Calculated properties

Formula & Space group & Case & Functional & Static k value \\
\hline
lithium magnesium mercury fluoride Li$_{2}$MgHgF$_{6}$ & R3 & ε = +3% along [0001], all other strain components zero & r2SCAN & 9.3 \\